First-principles data

When the reaction MoCl5 → MoCl4* + Cl* at a full inhibitor layer of 3-hexyne (bound by hexyne + H* → C6H11*; 2.5 per nm²) on amorphous HfO2 with 6.7 OH per nm² (1.19 nm² cell) is calculated with r2SCAN+rVV10 (remark: an unconfirmed saddle; includes a rearrangement of the surface; one patch of a glass that a learned potential made), the reacting Mo···O separation at the transition state is 2.91 Å, the reacting Cl···Hf separation at the transition state is 5.20 Å, the reacting Mo···Cl separation at the transition state is 2.37 Å and the reacting O···Hf separation at the transition state is 2.10 Å.
When the reaction [C2H3O2]* + MoCl5 → Cl* + [C2H3O2]MoCl4* at a full inhibitor layer of acetic acid (bound by AcOH + OH* → C2H3O2* + H2O; 3.9 per nm²), less one molecule per cell, on amorphous Ta2O5 film surface with an areal OH density of 4.7/nm² (A = 1.27 nm² per cell) is calculated with r2SCAN+rVV10 (remark: an unconfirmed saddle; one patch of a glass that a learned potential made; other bonds change too; the slab has a lower form), the reacting Mo···O separation at the transition state is 2.67 Å, the reacting Cl···Ta separation at the transition state is 3.98 Å, the reacting Mo···Cl separation at the transition state is 2.22 Å and the reacting O···Ta separation at the transition state is 2.19 Å.